Relaxed structures from a DFT study of SiH3CH3 adsorbed on Si-terminated NbSi2(10-12) precovered with 16.3 F per nm²

They can include metastable forms and reference structures, such as a clean host or a free molecule. Learned potentials proposed many of the starting structures, and made any amorphous part.

A slab (CF25H6Nb27Si61), relaxed in rev-vdW-DF2 with the first 45 atoms held:
120
Lattice="14.3393 0 0 -4.658 10.7008 0 0 0 27.5" pbc="T T F"
Si 10.837 1.617 6
Si 6.56 2.243 6.037
Si -0.275 5.184 6
Si 9.787 5.81 6.037
Si 2.952 8.751 6
Si -1.325 9.377 6.037
Si 13.782 0.504 6.487
Si 2.67 4.071 6.487
Si 5.897 7.638 6.487
Nb 8.364 0.541 6.881
Si 4.105 1.081 6.863
Nb 11.592 4.108 6.881
Si 7.332 4.648 6.863
Nb 0.479 7.674 6.881
Si 10.559 8.215 6.863
Nb 0.284 2.986 7.313
Nb 3.511 6.553 7.313
Nb 6.738 10.12 7.313
Nb 1.702 0.082 7.744
Nb 4.929 3.648 7.744
Nb 8.156 7.215 7.744
Si 9.119 3.031 7.763
Si -1.993 6.598 7.763
Si 1.234 10.165 7.763
Si 12.238 1.901 8.138
Si 1.126 5.468 8.138
Si 4.353 9.035 8.138
Si 6.803 2.023 8.588
Si 2.526 2.649 8.626
Si 10.03 5.59 8.588
Si 5.753 6.216 8.626
Si -1.082 9.157 8.588
Si 8.981 9.783 8.626
Si 9.748 0.911 9.076
Si -1.364 4.478 9.076
Si 1.863 8.045 9.076
Nb 4.331 0.947 9.47
Si 0.071 1.487 9.451
Nb 7.558 4.514 9.47
Si 3.298 5.054 9.451
Nb 10.785 8.081 9.47
Si 6.525 8.621 9.451
Nb 10.589 3.393 9.901
Nb -0.523 6.96 9.901
Nb 2.704 10.526 9.901
Nb 11.982 0.51 10.268
Si 5.114 3.393 10.346
Nb 0.892 4.067 10.339
Si 8.32 6.989 10.347
Nb 4.096 7.61 10.365
Si -2.778 10.569 10.415
Si 11.397 5.878 10.707
Si 8.189 2.309 10.771
Si 0.308 9.44 10.776
Si 1.677 6.501 11.038
Si 12.866 3.106 11.19
Si 5.996 6.013 11.191
Si 9.221 9.613 11.167
Si 4.95 10.17 11.218
Si 2.771 2.398 11.256
Si 8.95 4.933 11.65
Si 5.754 1.333 11.701
Si -2.143 8.466 11.665
Nb 3.595 4.896 11.935
Nb 0.263 1.355 12.044
Nb 6.793 8.517 11.972
Si 10.349 1.82 12.078
Si -0.857 5.516 12.086
Si 2.397 9.265 12.126
Nb 6.688 3.825 12.446
Nb 9.86 7.406 12.394
Nb 3.502 0.23 12.554
Si 12.319 0.052 12.819
Nb 11.135 4.435 12.832
Nb 8 0.819 12.942
Nb 0.081 7.921 12.878
Si 1.162 4.491 13.02
Si 2.78 7.144 12.988
Si 12.349 2.232 13.572
F 4.542 3.797 13.615
F 7.766 7.301 13.561
F 0.637 2.994 13.673
F 5.464 8.412 13.731
F 9.807 8.946 14.12
Si -3.961 10.551 14.124
Si 3.959 2.215 14.242
Si 7.122 5.753 14.189
Si 4.591 9.699 14.414
Si -2.898 6.721 14.499
F -2.389 10.1 14.467
Si 8.151 3.216 14.591
F 9.714 3.857 14.574
F -1.391 7.476 14.551
Si 0.367 10.351 14.646
F 6.573 0.269 14.728
Si 1.791 5.907 14.781
F 8.735 1.669 14.897
F 11.966 5.179 14.887
F 0.809 8.744 14.869
F 5.801 6.209 14.965
F 2.721 2.73 15.119
F 12.549 2.322 15.168
F 5.166 2.298 15.318
F 8.263 5.85 15.329
F 3.678 8.817 15.412
F 5.733 10.297 15.371
F 0.213 0.304 15.575
F 3.069 5.457 15.633
F 0.713 6.245 15.915
F 10.872 7.209 15.904
F 7.614 3.465 16.074
F -0.209 10.572 16.121
H 8.255 8.477 16.23
H 6.782 8.059 17.141
C 7.757 8.565 17.206
H 7.574 9.631 17.398
H 9.048 6.354 18.302
Si 8.819 7.807 18.558
H 10.143 8.492 18.629
H 8.143 7.949 19.882

A slab (CF25H6Nb27Si61), relaxed in rev-vdW-DF2 with the first 45 atoms held:
120
Lattice="14.3393 0 0 -4.658 10.7008 0 0 0 27.5" pbc="T T F"
Si 10.837 1.617 6
Si 6.56 2.243 6.037
Si -0.275 5.184 6
Si 9.787 5.81 6.037
Si 2.952 8.751 6
Si -1.325 9.377 6.037
Si 13.782 0.504 6.487
Si 2.67 4.071 6.487
Si 5.897 7.638 6.487
Nb 8.364 0.541 6.881
Si 4.105 1.081 6.863
Nb 11.592 4.108 6.881
Si 7.332 4.648 6.863
Nb 0.479 7.674 6.881
Si 10.559 8.215 6.863
Nb 0.284 2.986 7.313
Nb 3.511 6.553 7.313
Nb 6.738 10.12 7.313
Nb 1.702 0.082 7.744
Nb 4.929 3.648 7.744
Nb 8.156 7.215 7.744
Si 9.119 3.031 7.763
Si -1.993 6.598 7.763
Si 1.234 10.165 7.763
Si 12.238 1.901 8.138
Si 1.126 5.468 8.138
Si 4.353 9.035 8.138
Si 6.803 2.023 8.588
Si 2.526 2.649 8.626
Si 10.03 5.59 8.588
Si 5.753 6.216 8.626
Si -1.082 9.157 8.588
Si 8.981 9.783 8.626
Si 9.748 0.911 9.076
Si -1.364 4.478 9.076
Si 1.863 8.045 9.076
Nb 4.331 0.947 9.47
Si 0.071 1.487 9.451
Nb 7.558 4.514 9.47
Si 3.298 5.054 9.451
Nb 10.785 8.081 9.47
Si 6.525 8.621 9.451
Nb 10.589 3.393 9.901
Nb -0.523 6.96 9.901
Nb 2.704 10.526 9.901
Nb 11.982 0.509 10.265
Si 5.112 3.393 10.347
Nb 0.892 4.068 10.338
Si 8.32 6.988 10.348
Nb 4.094 7.608 10.366
Si -2.78 10.569 10.413
Si 11.396 5.88 10.709
Si 8.19 2.309 10.772
Si 0.312 9.442 10.775
Si 1.676 6.503 11.039
Si 12.867 3.108 11.187
Si 5.993 6.01 11.192
Si 9.22 9.611 11.166
Si 4.951 10.168 11.217
Si 2.767 2.397 11.251
Si 8.95 4.932 11.65
Si 5.757 1.333 11.701
Si -2.145 8.468 11.664
Nb 3.583 4.894 11.934
Nb 0.259 1.357 12.045
Nb 6.792 8.515 11.972
Si 10.35 1.817 12.075
Si -0.854 5.514 12.087
Si 2.406 9.257 12.123
Nb 6.689 3.824 12.448
Nb 9.859 7.406 12.397
Nb 3.502 0.232 12.549
Si 12.318 0.05 12.812
Nb 11.138 4.434 12.829
Nb 8.006 0.815 12.942
Nb 0.075 7.927 12.874
Si 2.765 7.133 13.004
Si 1.161 4.522 13.058
Si 12.336 2.229 13.576
F 4.532 3.801 13.614
F 7.763 7.297 13.564
F 0.644 2.995 13.651
F 5.456 8.405 13.724
F 9.804 8.947 14.123
Si -3.964 10.551 14.123
Si 3.964 2.214 14.23
Si 7.113 5.754 14.196
Si 4.596 9.693 14.421
Si -2.899 6.727 14.499
F -2.39 10.105 14.466
Si 8.156 3.216 14.587
F 9.712 3.877 14.578
F -1.386 7.475 14.557
Si 0.372 10.373 14.635
F 6.581 0.284 14.724
Si 1.806 5.914 14.841
F 0.814 8.769 14.841
F 8.76 1.674 14.889
F 11.972 5.183 14.879
F 5.777 6.206 14.95
F 2.724 2.701 15.119
F 12.479 2.279 15.183
F 5.173 2.304 15.306
F 8.231 5.865 15.358
F 3.672 8.814 15.411
F 5.748 10.257 15.389
F 0.206 0.303 15.572
F 3.081 5.412 15.664
F 10.88 7.198 15.915
F 0.827 6.47 15.978
F 7.623 3.454 16.074
H 0.445 3.854 16.056
F -0.2 10.581 16.114
Si 0.192 3.648 17.523
H 12.067 3.972 17.451
H 0.198 2.179 17.771
H -1.437 5.512 17.786
C -1.441 4.434 18.001
H 1.333 4.276 18.251
H -1.63 4.304 19.076

A slab (CF25H6Nb27Si61), relaxed in rev-vdW-DF2 with the first 45 atoms held:
120
Lattice="14.3393 0 0 -4.658 10.7008 0 0 0 27.5" pbc="T T F"
Si 10.837 1.617 6
Si 6.56 2.243 6.037
Si -0.275 5.184 6
Si 9.787 5.81 6.037
Si 2.952 8.751 6
Si -1.325 9.377 6.037
Si 13.782 0.504 6.487
Si 2.67 4.071 6.487
Si 5.897 7.638 6.487
Nb 8.364 0.541 6.881
Si 4.105 1.081 6.863
Nb 11.592 4.108 6.881
Si 7.332 4.648 6.863
Nb 0.479 7.674 6.881
Si 10.559 8.215 6.863
Nb 0.284 2.986 7.313
Nb 3.511 6.553 7.313
Nb 6.738 10.12 7.313
Nb 1.702 0.082 7.744
Nb 4.929 3.648 7.744
Nb 8.156 7.215 7.744
Si 9.119 3.031 7.763
Si -1.993 6.598 7.763
Si 1.234 10.165 7.763
Si 12.238 1.901 8.138
Si 1.126 5.468 8.138
Si 4.353 9.035 8.138
Si 6.803 2.023 8.588
Si 2.526 2.649 8.626
Si 10.03 5.59 8.588
Si 5.753 6.216 8.626
Si -1.082 9.157 8.588
Si 8.981 9.783 8.626
Si 9.748 0.911 9.076
Si -1.364 4.478 9.076
Si 1.863 8.045 9.076
Nb 4.331 0.947 9.47
Si 0.071 1.487 9.451
Nb 7.558 4.514 9.47
Si 3.298 5.054 9.451
Nb 10.785 8.081 9.47
Si 6.525 8.621 9.451
Nb 10.589 3.393 9.901
Nb -0.523 6.96 9.901
Nb 2.704 10.526 9.901
Nb 11.982 0.508 10.267
Si 5.114 3.392 10.347
Nb 0.892 4.067 10.339
Si 8.32 6.989 10.347
Nb 4.095 7.609 10.365
Si -2.779 10.568 10.415
Si 11.396 5.88 10.707
Si 8.188 2.309 10.772
Si 0.308 9.44 10.776
Si 1.676 6.501 11.038
Si 12.868 3.107 11.188
Si 5.995 6.011 11.19
Si 9.222 9.611 11.167
Si 4.95 10.169 11.218
Si 2.77 2.397 11.255
Si 8.947 4.933 11.649
Si 5.755 1.333 11.704
Si -2.145 8.466 11.666
Nb 3.594 4.895 11.935
Nb 0.262 1.354 12.045
Nb 6.791 8.514 11.972
Si 10.347 1.819 12.075
Si -0.857 5.516 12.084
Si 2.398 9.267 12.127
Nb 6.688 3.824 12.447
Nb 9.859 7.406 12.398
Nb 3.502 0.23 12.555
Si 12.322 0.045 12.817
Nb 11.133 4.436 12.827
Nb 8.005 0.818 12.946
Nb 0.079 7.921 12.878
Si 1.16 4.495 13.023
Si 2.781 7.146 12.987
Si 12.348 2.229 13.555
F 4.539 3.796 13.616
F 7.763 7.297 13.563
F 0.633 2.998 13.675
F 5.458 8.409 13.726
F 9.804 8.945 14.129
Si -3.964 10.549 14.126
Si 3.955 2.214 14.242
Si 7.115 5.754 14.198
Si 4.599 9.698 14.425
Si -2.901 6.719 14.507
F -2.39 10.101 14.467
Si 8.152 3.216 14.589
F 9.706 3.876 14.56
F -1.395 7.479 14.554
Si 0.37 10.354 14.645
F 6.576 0.274 14.73
Si 1.799 5.91 14.781
F 8.754 1.675 14.896
F 11.977 5.176 14.875
F 5.779 6.207 14.95
F 0.812 8.747 14.865
F 2.715 2.727 15.12
F 12.554 2.317 15.151
F 5.16 2.297 15.321
F 8.235 5.865 15.356
F 3.674 8.816 15.412
F 5.752 10.263 15.391
F 0.213 0.31 15.575
F 3.07 5.447 15.636
F 0.728 6.271 15.916
F 10.878 7.188 15.922
F 7.609 3.459 16.07
F -0.206 10.57 16.121
H -0.734 3.846 16.954
H 10.53 3.861 17.197
C -1.14 4.129 17.935
H -1.198 5.226 17.981
H 11.578 1.864 18.071
Si 11.511 3.35 18.203
H -0.43 3.795 18.705
H 10.988 3.684 19.561

A slab (CF25H6Nb27Si61), relaxed in rev-vdW-DF2 with the first 45 atoms held:
120
Lattice="14.3393 0 0 -4.658 10.7008 0 0 0 27.5" pbc="T T F"
Si 10.837 1.617 6
Si 6.56 2.243 6.037
Si -0.275 5.184 6
Si 9.787 5.81 6.037
Si 2.952 8.751 6
Si -1.325 9.377 6.037
Si 13.782 0.504 6.487
Si 2.67 4.071 6.487
Si 5.897 7.638 6.487
Nb 8.364 0.541 6.881
Si 4.105 1.081 6.863
Nb 11.592 4.108 6.881
Si 7.332 4.648 6.863
Nb 0.479 7.674 6.881
Si 10.559 8.215 6.863
Nb 0.284 2.986 7.313
Nb 3.511 6.553 7.313
Nb 6.738 10.12 7.313
Nb 1.702 0.082 7.744
Nb 4.929 3.648 7.744
Nb 8.156 7.215 7.744
Si 9.119 3.031 7.763
Si -1.993 6.598 7.763
Si 1.234 10.165 7.763
Si 12.238 1.901 8.138
Si 1.126 5.468 8.138
Si 4.353 9.035 8.138
Si 6.803 2.023 8.588
Si 2.526 2.649 8.626
Si 10.03 5.59 8.588
Si 5.753 6.216 8.626
Si -1.082 9.157 8.588
Si 8.981 9.783 8.626
Si 9.748 0.911 9.076
Si -1.364 4.478 9.076
Si 1.863 8.045 9.076
Nb 4.331 0.947 9.47
Si 0.071 1.487 9.451
Nb 7.558 4.514 9.47
Si 3.298 5.054 9.451
Nb 10.785 8.081 9.47
Si 6.525 8.621 9.451
Nb 10.589 3.393 9.901
Nb -0.523 6.96 9.901
Nb 2.704 10.526 9.901
Nb 11.982 0.51 10.268
Si 5.114 3.392 10.345
Nb 0.892 4.067 10.339
Si 8.32 6.989 10.347
Nb 4.095 7.61 10.365
Si -2.779 10.569 10.415
Si 11.397 5.879 10.707
Si 8.189 2.309 10.771
Si 0.308 9.44 10.776
Si 1.677 6.501 11.038
Si 12.866 3.106 11.19
Si 5.996 6.013 11.19
Si 9.221 9.613 11.167
Si 4.95 10.17 11.218
Si 2.77 2.397 11.256
Si 8.949 4.933 11.65
Si 5.753 1.333 11.701
Si -2.144 8.466 11.665
Nb 3.595 4.896 11.935
Nb 0.262 1.355 12.045
Nb 6.792 8.517 11.972
Si 10.348 1.82 12.078
Si -0.857 5.516 12.086
Si 2.398 9.265 12.126
Nb 6.688 3.825 12.446
Nb 9.86 7.406 12.394
Nb 3.501 0.23 12.554
Si 12.319 0.052 12.818
Nb 11.135 4.435 12.832
Nb 8 0.819 12.942
Nb 0.081 7.921 12.878
Si 1.162 4.491 13.02
Si 2.781 7.144 12.988
Si 12.349 2.232 13.572
F 4.542 3.797 13.614
F 7.766 7.301 13.561
F 0.636 2.994 13.673
F 5.463 8.412 13.731
F 9.806 8.946 14.12
Si -3.963 10.55 14.125
Si 3.959 2.214 14.242
Si 7.122 5.752 14.187
Si 4.595 9.702 14.415
Si -2.899 6.722 14.5
F -2.39 10.101 14.468
Si 8.151 3.216 14.591
F 9.714 3.857 14.573
F -1.392 7.477 14.551
Si 0.368 10.35 14.646
F 6.573 0.27 14.727
Si 1.792 5.907 14.781
F 8.735 1.669 14.897
F 11.966 5.18 14.887
F 0.811 8.744 14.868
F 5.801 6.208 14.963
F 2.72 2.73 15.119
F 12.549 2.322 15.167
F 5.165 2.298 15.319
F 8.264 5.849 15.326
F 3.685 8.825 15.419
F 5.744 10.301 15.365
F 0.21 0.302 15.576
F 3.069 5.457 15.634
F 0.714 6.246 15.916
F 10.871 7.209 15.906
F 7.614 3.466 16.074
F -0.208 10.571 16.12
H 8.249 8.473 16.252
H 6.76 8.024 17.124
C 7.734 8.527 17.222
H 7.549 9.587 17.447
H 9.001 6.277 18.267
Si 8.772 7.722 18.567
H 10.097 8.4 18.681
H 8.075 7.824 19.883

A slab (CF25H6Nb27Si61), relaxed in rev-vdW-DF2 with the first 45 atoms held:
120
Lattice="14.3393 0 0 -4.658 10.7008 0 0 0 27.5" pbc="T T F"
Si 10.837 1.617 6
Si 6.56 2.243 6.037
Si -0.275 5.184 6
Si 9.787 5.81 6.037
Si 2.952 8.751 6
Si -1.325 9.377 6.037
Si 13.782 0.504 6.487
Si 2.67 4.071 6.487
Si 5.897 7.638 6.487
Nb 8.364 0.541 6.881
Si 4.105 1.081 6.863
Nb 11.592 4.108 6.881
Si 7.332 4.648 6.863
Nb 0.479 7.674 6.881
Si 10.559 8.215 6.863
Nb 0.284 2.986 7.313
Nb 3.511 6.553 7.313
Nb 6.738 10.12 7.313
Nb 1.702 0.082 7.744
Nb 4.929 3.648 7.744
Nb 8.156 7.215 7.744
Si 9.119 3.031 7.763
Si -1.993 6.598 7.763
Si 1.234 10.165 7.763
Si 12.238 1.901 8.138
Si 1.126 5.468 8.138
Si 4.353 9.035 8.138
Si 6.803 2.023 8.588
Si 2.526 2.649 8.626
Si 10.03 5.59 8.588
Si 5.753 6.216 8.626
Si -1.082 9.157 8.588
Si 8.981 9.783 8.626
Si 9.748 0.911 9.076
Si -1.364 4.478 9.076
Si 1.863 8.045 9.076
Nb 4.331 0.947 9.47
Si 0.071 1.487 9.451
Nb 7.558 4.514 9.47
Si 3.298 5.054 9.451
Nb 10.785 8.081 9.47
Si 6.525 8.621 9.451
Nb 10.589 3.393 9.901
Nb -0.523 6.96 9.901
Nb 2.704 10.526 9.901
Nb 11.983 0.51 10.268
Si 5.114 3.392 10.347
Nb 0.892 4.066 10.339
Si 8.32 6.989 10.347
Nb 4.095 7.609 10.364
Si -2.779 10.568 10.414
Si 11.397 5.879 10.707
Si 8.19 2.308 10.773
Si 0.309 9.44 10.777
Si 1.676 6.501 11.038
Si 12.866 3.106 11.19
Si 5.996 6.012 11.19
Si 9.221 9.613 11.168
Si 4.95 10.169 11.217
Si 2.77 2.398 11.255
Si 8.95 4.932 11.649
Si 5.756 1.332 11.703
Si -2.145 8.466 11.665
Nb 3.594 4.897 11.935
Nb 0.262 1.355 12.043
Nb 6.793 8.517 11.972
Si 10.35 1.82 12.077
Si -0.857 5.517 12.086
Si 2.4 9.263 12.124
Nb 6.689 3.824 12.447
Nb 9.858 7.406 12.395
Nb 3.5 0.23 12.554
Si 12.313 0.054 12.82
Nb 11.136 4.438 12.831
Nb 8.006 0.814 12.945
Nb 0.08 7.921 12.879
Si 1.162 4.488 13.019
Si 2.776 7.142 12.991
Si 12.348 2.234 13.573
F 4.539 3.797 13.614
F 7.763 7.295 13.564
F 0.638 2.991 13.672
F 5.463 8.411 13.72
F 9.802 8.945 14.124
Si -3.966 10.548 14.123
Si 3.957 2.214 14.239
Si 7.109 5.755 14.196
Si 4.582 9.681 14.431
Si -2.902 6.723 14.504
F -2.392 10.101 14.466
Si 8.156 3.217 14.582
F 9.708 3.883 14.578
F -1.398 7.483 14.553
Si 0.368 10.353 14.643
F 6.572 0.276 14.716
Si 1.782 5.906 14.782
F 8.762 1.678 14.884
F 11.971 5.182 14.884
F 5.769 6.206 14.942
F 0.809 8.748 14.87
F 2.722 2.727 15.123
F 12.551 2.33 15.167
F 5.166 2.3 15.315
F 8.22 5.865 15.362
F 3.657 8.763 15.384
F 5.721 10.239 15.417
F 0.21 0.306 15.572
F 3.054 5.453 15.639
F 0.701 6.246 15.913
F 10.867 7.2 15.913
F 7.612 3.454 16.067
F -0.204 10.577 16.121
H 7.638 0.167 17.228
H 5.83 2.544 17.949
Si 7.611 0.906 18.528
H 8.758 1.862 18.532
H 5.136 1.09 18.704
C 5.976 1.799 18.743
H 3.166 10.608 19.617
H 5.941 2.318 19.711
